| formula | space group | case | method | remark | result |
|---|---|---|---|---|---|
| MgCdHgSe3 | Imm2 | - | r²SCAN | - | average volume per atom 28 Å³ per atom |
| SnGeO3 | R3 | - | HLE16 | - | average electron effective mass 0.95 m_0 |
| antifluorite Li2Te | - | under biaxial strain of -0.5% in the (001) plane | HSE | - | computed direct band gap 4.068 eV; strain energy 0.197 meV atom⁻¹; average in-plane normal stress (+ tensile, − compressive) -0.280 GPa |
| Fe3Ga | Immm | ε_[010] = +1%, uniaxial | HSE | without LO-TO splitting | top zone-centre optical mode 268 cm⁻¹ |
| A15 Ta3Au | Pm-3n | +1% biaxial strain parallel to (001), zero out-of-plane strain | EAM (force field) | - | strain energy 4.833 meV atom⁻¹; average in-plane normal stress (+ tensile, − compressive) 4.033 GPa |
| SiN3Cl | P21/m | - | r²SCAN | - | formation energy from the elements 0.2 eV atom⁻¹ |
| beta-cristobalite-type GeO2 | I-42d | +2.4% [001] uniaxial strain, lateral dimensions fixed | r2SCAN-L | - | strain energy 0.816 meV atom⁻¹; stress along the uniaxial loading direction (positive for tension) 1.432 GPa |
| Cd5HgSe4Te2 | P3m1 | +4.5% [11-20] uniaxial strain, lateral dimensions fixed | MACE-MPA-0+D3(BJ) (machine-learned potential) | - | lowest zone-center optical phonon frequency (negative if imaginary) 17.65 cm⁻¹ |
| Pb2MgSnS4 | P2/m | - | PET-OMAD-S (machine-learned potential) | - | lowest zone-center optical phonon frequency (negative if imaginary) 41.55 cm⁻¹ |
| CaMgZn | I4mm | - | PET-OMat-S (machine-learned potential) | - | bulk modulus B 31 GPa |
| CdZn2O3 | Imm2 | - | r²SCAN | - | average volume per atom 13 Å³ per atom |
| BaCdBiH | P3m1 | using the BaMgBiH cell parameters | LAK | - | computed E_gap 0.8 eV |
| Hf2Ge | I4/mcm | ε_[100] = +4.5%, uniaxial | HISS+SOC | doubtful | density of states within about 0.2 eV of the Fermi energy 0.292 states/eV per atom |
| Sr3Y4O9 | R3 | - | DFT-LDA | - | computed E_gap 3.6 eV |
| TaAu5 | P4/mmm | - | r²SCAN | - | density of states within about 0.2 eV of the Fermi energy 0.422 states/eV per atom; isotropically averaged Drude plasma energy 6.000 eV; ab-plane unscreened plasma frequency 6.450 eV; c-axis Drude plasma frequency 4.979 eV; (ρλ)_avg over directions 10.89 10⁻¹⁶ Ω m²; ρ_0λ within the basal plane 9.234 10⁻¹⁶ Ω m² |
| Hf4AlSiC2 | P-6m2 | using the Ti4AlSiC2 cell parameters | DFT-LDA | - | density of states within about 0.2 eV of the Fermi energy 0.333 states/eV per atom |